Calculated properties

Formula & Space group & Theory & Remark & Result \\
\hline
orthorhombic RhPt3Zn & No. 63 & DFT-r2SCAN & - & mean Bader charge (Rh) 0.07 e; mean Bader charge (Pt) -0.27 e; mean Bader charge (Zn) 0.73 e \\
orthorhombic SrAg2AlSi & No. 44 & DFT-r2SCAN & - & volume 21.2 Å³/atom \\
Cu2Ge3Te4 & C2/m & r2SCAN+rVV10 & - & energy of formation 0.04 eV/atom \\
Ca2CrTa2O8 & P-1 & DFT-HSE06 & - & calculated band gap 3.52 eV \\
orthorhombic SmPd2Ga & No. 62 & DFT-r2SCAN & - & width of hyperbolic range 0.00 eV; mean interband ε2 from 800 to 2500 nm 34 \\
monoclinic Ba3Be2O5 & No. 14 & DFT-r2SCAN & - & hole mass (at 14° from [101]) 1.2 m_e; hole mass (along b) 3.6 m_e; hole mass (at 25° from [10−1]) 4.7 m_e \\
orthorhombic Y4BCl6 & No. 55 & r2SCAN+rVV10 & - & field gradient Vzz (B) 0.13 ×10²¹ V/m²; field gradient's asymmetry (B) 0.79; quadrupole coupling size (B) 0.131 MHz; highest NQR line (B) 0.072 MHz \\
Fr2PdP2 & Cmcm & r2SCAN+rVV10 & - & hole mass (along c) 0.58 m_e; hole mass (along a) 1.2 m_e; hole mass (along b) 4.0 m_e \\
monoclinic C7H6Cl2N4 & No. 14 & r2SCAN+rVV10 & - & volume 11.4 Å³/atom \\
tetragonal NaCuIn2Te4 & No. 82 & r2SCAN+rVV10 & - & mean electron mass 0.12 m_e \\
orthorhombic PdI2Br & No. 59 & r2SCAN+rVV10 & - & reflectance (450 nm) 37 %; reflectance (550 nm) 46 %; reflectance (633 nm) 54 %; reflectance (650 nm) 56 % \\
triclinic Mg5I2O12 & No. 1 & DFT-r2SCAN & - & mean electron mass 0.59 m_e \\
In2SBr & C2/m & r2SCAN+rVV10 & - & nearest neighbours (In–S) 2.53 Å; nearest neighbours (In–Br) 3.01 Å \\
Sc2NiRu5B2 & P4/mbm & DFT-r2SCAN & - & volume 12.7 Å³/atom \\
orthorhombic ScZr2Zn & No. 71 & DFT-r2SCAN & - & mean Bader basin volume (Sc) 13.6 Å³; mean Bader basin volume (Zr) 23.3 Å³; mean Bader basin volume (Zn) 24.9 Å³ \\
orthorhombic BaSrCu3CmO7 & No. 25 & r2SCAN+U & - & nearest neighbours (Cu–O) 1.84 Å; nearest neighbours (Cm–O) 2.40 Å; nearest neighbours (Sr–O) 2.72 Å; nearest neighbours (Ba–O) 2.73 Å \\
monoclinic C4H10N2O & No. 14 & r2SCAN+rVV10 & - & mean Bader basin volume (C) 7.3 Å³; mean Bader basin volume (H) 5.3 Å³; mean Bader basin volume (O) 15.8 Å³; mean Bader basin volume (N) 15.2 Å³ \\
monoclinic Gd(OH)2I & No. 11 & r2SCAN+rVV10 & - & Curie Weiss temperature -2.3 K \\
hexagonal RbLuSe2 & No. 194 & r2SCAN+rVV10 shifted to the HSE06 gap & - & onset of direct absorption at 1 per μm 3.68 eV; calculated onset above band gap 0.86 eV; onset of direct absorption at 10 per μm 3.75 eV; direct absorption at 589 nm 0.00 per μm; efficiency of an ideal solar cell 0.5 μm thick by direct absorption 0.5 % \\
orthorhombic Hf2ZrNi2AuZn3 & No. 38 & DFT-r2SCAN & - & unscreened plasma energy of free electrons 3.62 eV; least unscreened plasma energy over polarisations 2.42 eV; lowest plasmon 14.14 eV; sunlight absorbed by an opaque piece 43 %; daylight through a 10 nm film 15 %; width of hyperbolic range 0.00 eV \\
rhombohedral VMnFe4Si2 & No. 166 & DFT-r2SCAN & - & unscreened plasma energy of free electrons 1.93 eV; least unscreened plasma energy over polarisations 1.25 eV; lowest plasmon 22.11 eV; sunlight absorbed by an opaque piece 45 %; daylight through a 10 nm film 12 %; width of hyperbolic range 0.00 eV \\
hexagonal LaNi2B & No. 180 & DFT-r2SCAN & metallic, and in good metals electrons carry most of the heat & bulk over shear modulus 3.37; longitudinal sound speed 4.79 km/s; transverse sound speed 2.21 km/s; mean sound speed 2.49 km/s; Debye temperature 304 K; minimum lattice thermal conductivity 0.87 W/(m K) \\
tetragonal Rb2MnBr5 & No. 107 & r2SCAN+U+rVV10 & - & effective density of valence states at 300 K 1.2e+20 per cm³; distance to the next valence band of its spin 0.14 eV; distance to the valence top of the other spin 0.35 eV \\
KNaPdF6 & P312 & DFT-r2SCAN & - & electron density of states mass 26 m_e; effective density of conduction states at 300 K 3.4e+21 per cm³; distance to the next conduction band 0.00 eV; hole mass 15 m_e; hole density of states mass 21 m_e; effective density of valence states at 300 K 2.4e+21 per cm³ \\
Nb2Mn3Ge & P63/mmc & DFT-r2SCAN & - & energy of formation -0.24 eV/atom \\
orthorhombic Sc5Ni2Te2 & No. 62 & DFT-r2SCAN & - & electrons per atom (filled shells, Te 5p) 4.7; band centre from the Fermi level (filled shells, Te 5p) -4.24 eV \\
monoclinic MnNiAs4 & No. 10 & DFT-r2SCAN & - & electrons per atom (filled shells, As 4p) 3.5; band centre from the Fermi level (filled shells, As 4p) -3.55 eV \\
BaSrPt2Sn4 & Amm2 & DFT-r2SCAN & - & plasma frequency 4.21 eV; rms Fermi velocity 7.01 ×10⁵ m/s; resistivity times mean free path 20.2 ×10⁻¹⁶ Ω m²; lowest plasma frequency 3.55 eV; highest plasma frequency 4.72 eV; resistivity times mean free path along best axis 15.4 ×10⁻¹⁶ Ω m² \\
orthorhombic Sr2Pd5Ga5 & No. 47 & DFT-r2SCAN & - & states at the Fermi level per eV per atom of its element (Sr 4d) 0.39; states at the Fermi level per eV per atom of its element (Pd 4d) 0.26; states at the Fermi level per eV per atom of its element (Ga 4s) 0.041; states at the Fermi level per eV per atom of its element (Ga 4p) 0.50 \\
hexagonal LaCu3Au2 & No. 191 & DFT-r2SCAN & - & width of hyperbolic range 0.00 eV; mean interband ε2 from 800 to 2500 nm 31 \\
monoclinic Ba2LaRuO6 & No. 12 & DFT-r2SCAN & - & electrons per atom (filled shells, Ru 4d) 5.5; band centre from the valence band top (filled shells, Ru 4d) -4.03 eV; electrons per atom (filled shells, O 2p) 5.0; band centre from the valence band top (filled shells, O 2p) -2.34 eV \\
tetragonal Mg5PdZn4 & No. 123 & DFT-r2SCAN & - & absorption of a small sphere in water (400 to 700 nm) 10 μm²/μm³; absorption of a small sphere in water (700 to 1350 nm) 1.3 μm²/μm³ \\